First-principles data

With PET-OMat-S (machine-learned potential), we obtain for AlIn₇Sb₇As (space group Pm, #6) a volume of 34.8 Å³/atom.